amorphous In-Ga oxide (In:Ga = 1:1), Ga atom (neighbours O at 1.85, 1.88, 1.94 and 1.95 Å; H at 1.77 Å; nearest metal Ga at 2.93 Å; 1.77 Å from the defect) at interstitial H (charge -1; as H on metal; nearest metals Ga at 1.8 Å, In at 2.1 Å, In at 2.3 Å, In at 3.0 Å and Ga at 3.3 Å) | DFT-r2SCAN (remark: not checked against measurements; a learned potential made the glass; usually not the lowest form at this charge; without the cell's charged background, about 0.2 eV higher per unit of positive charge; with the core hole its sign may differ) | initial-state Ga 1s core-level binding energy shift relative to the Ga average in the defect-free film: -0.28 eV | Ga 1s BE shift (initial state only, same atom, defective minus pristine): -0.20 eV